First-principles data

ZnTiN2 (I-42d), +1.12% shear strain between [001] and [100] / GGA-PBEsol / static dielectric constant ε0 15.4
alpha-V2O5 (Pmmn), +2.25% shear strain between [010] and [100] / GGA-PBEsol / static dielectric constant ε0 17.3 [experiment: unstrained V2O5 (Pmmn): static permittivity = 13.84]
Ca6S5Se (C2/m), -1% uniaxial strain along [100] / GGA-PBEsol / static dielectric constant ε0 11.7
La4S2TeSeH4 (C2/m) / r2SCAN+D3(BJ)-ATM / static dielectric constant ε0 14.9
CsBiSe2 (R3m) / GGA-PBEsol (remark: doubtful) / static dielectric constant ε0 30.5
Sc2ZnSiO6 (R3) / LDA+U / static dielectric constant ε0 16.7
barium zirconium titanium oxide (Ba2ZrTiO6) (Fm-3m), +1.5% uniaxial strain along [111], other dimensions held / r²SCAN / static dielectric constant ε0 284.6
As2O2S (C2/c) / GGA-PBEsol / static dielectric constant ε0 16.8
lithium scandium rhodium phosphide (LiScRhP) (F-43m) / GGA-PBEsol / static dielectric constant ε0 27.5
cesium lithium chloride (Cs3Li2Cl5) (Imm2) / GGA-PBEsol / static dielectric constant ε0 7.7
AlGaSi2O6 (P31m) / r²SCAN / static dielectric constant ε0 7.4
Ba4N2HBr (R-3m) / r2SCAN+D3(BJ)-ATM / static dielectric constant ε0 50.5